Formula & Symmetry & System & Theory & Remark & Result \\
\hline
monoclinic ZrO2 & P21/c & Ge on Zr's site next to Hf on Zr's site, charge -1, spin 1/2, about C1 symmetry, nucleus: Hf with 7 O at 2.04 to 2.27 Å, part of the defect, 3.06 Å from the atom with the most spin & HSE06 hybrid DFT & this charge is never the stable one & spin-up minus spin-down electron count in the atom's Voronoi cell 0.001 electrons \\
Ga-Zn-O in the amorphous phase (Ga:Zn at. ratio 2:1) & - & O atom (of a hydroxyl; neighbours Ga at 1.89 Å (which has 4 O), Zn at 2.15 Å (4 O), Zn at 2.15 Å (5 O); H at 0.977 Å; 0.98 Å from the defect) at interstitial H (charge +1; as a hydroxyl; nearest metals Ga at 2.3 Å, Zn at 2.6 Å, Zn at 2.6 Å, Ga at 3.1 Å and Zn at 3.1 Å) & r²SCAN ΔSCF & a learned potential made the glass; without the cell's charged background, about 0.2 eV higher per unit of positive charge & O 1s BE shift vs. mean O BE of the defect-free film 1.80 eV \\